* Mn22CoB6 (#5): DFT (r2SCAN) mass density 6.87 g cm⁻³, decomposition energy ΔEd (compound minus competing phases) 59 meV per atom, cohesive energy per atom 4.05 eV/atom, density of states at the Fermi level 0.46 per eV per atom
* WMoTe4 (#187): DFT (r2SCAN) B0 28 GPa
* Ag3AlP2 (P21): r2SCAN+rVV10 cell volume per atom 18.7 A^3/atom
* Na3ZnSn(PO4)3 (#9): hybrid DFT (HSE06) cell volume per atom 12.7 A^3/atom